Simulation summary

monoclinic Lu3H3I2ClBr3 (space group Cm)
functional: HSE06+D3(BJ)
average volume per atom: 21.5 Å³/atom

monoclinic TaNi intermetallic (space group P2_1/m)
functional: LDA
average volume per atom: 13.6 Å³/atom

cubic yttrium scandium fluoride (YScF6) (space group Fm-3m)
functional: PBEsol
average volume per atom: 18.2 Å³/atom

tetragonal PtAu2Zn3 intermetallic (space group P4/mmm)
functional: HSE06
average volume per atom: 15.4 Å³/atom

COTe (space group R3m)
functional: r2SCAN+rVV10
average volume per atom: 26.3 Å³/atom

tetragonal zirconium nickel copper silicide (ZrNiCuSi2) (space group I-4m2), uniaxial [100] strain of +2.4%
functional: HSE06
average volume per atom: 14.0 Å³/atom

Co4SnSi7 (space group P-43m)
functional: r2SCAN-L
average volume per atom: 13.5 Å³/atom

cubic MgScCu2 intermetallic (space group Fm-3m), -1% isotropic strain within the (111) plane
functional: r2SCAN
average volume per atom: 15.8 Å³/atom

tetragonal calcium platinum boride (CaPt3B) (space group P4mm)
functional: optPBE-vdW
average volume per atom: 16.2 Å³/atom

orthorhombic Zr2Co2Ni intermetallic (space group Immm)
functional: PBEsol
average volume per atom: 14.6 Å³/atom

tetragonal Ga2AlNSb2 (space group I-4m2)
functional: PET-OMat-S (machine-learned potential)
average volume per atom: 21.0 Å³/atom

orthorhombic Au5Ag intermetallic (space group Cmmm), uniaxial [010] strain of +1%
functional: HSE06
average volume per atom: 17.6 Å³/atom

rhombohedral yttrium scandium indium nitride (YScIn2N4) (space group R3m), uniaxial [0001] strain of -2%
functional: PBEsol
average volume per atom: 12.5 Å³/atom

La4AlGa3 (space group Cm), +2% biaxial strain in the (001) plane
functional: HSE06
average volume per atom: 29.4 Å³/atom

tetragonal AgMgSbO4 (space group I-4)
functional: HISS
average volume per atom: 17.1 Å³/atom

rhombohedral sodium barium silver bromide (NaBa2AgBr6) (space group R3), at 0.5 GPa
functional: r2SCAN
average volume per atom: 33.8 Å³/atom